First-principles data

r2SCAN+D3(BJ) run on Si4TeS7 (P1) finished: volumetric mass density = 2.463 g/cc, mean NN distance = 2.160 angstrom, unit-cell parameter a = 6.404 angstrom, b-axis length = 6.409 angstrom, lattice constant c = 7.833 angstrom, average distance d_avg from S to the 2 nearest atoms = 2.133 angstrom
r²SCAN run on Ga3B5N7As (R3m) (remark: doubtful: it includes the strain energy of another functional's geometry) finished: E_f = -0.56 eV per atom
LC-ωPBE run on Gd2Bi2S3O3 (Cm) finished: total magnetic moment per atom = 1.40 μB per atom
LDA run on (0 1 0) Ba2SeTe surface (Pmmn), 6.8 Å film (remark: doubtful: it includes the strain energy of another functional's geometry) finished: specific surface energy = 0.38 J m-2
SG4 run on Pd3Te2 (palladium telluride) (R32), (0001) face, 10.6 Å film finished: DOS within ~0.2 eV of EF = 0.733 states/eV per atom
r²SCAN run on La2RhPtP2 (lanthanum rhodium platinum phosphide) (P3m1), neutral Rh_{P} center (next to 3 Rh), 54-atom cell finished: DOS within ~0.4 eV of EF = 0.443 states/eV per atom
HSE06 run on BaSr2O3 (barium strontium oxide) (Immm), (1 0 0) face, 7.4 Å film finished: mean NN distance = 2.376 angstrom, distance between the top and bottom atomic planes of the slab = 5.472 angstrom, minimum nearest-neighbour distance = 2.340 angstrom
r2SCAN+rVV10 run on Ni5GaSe2 (nickel gallium selenide) (I4/mmm) finished: average volume per atom = 14.4 Å³ per atom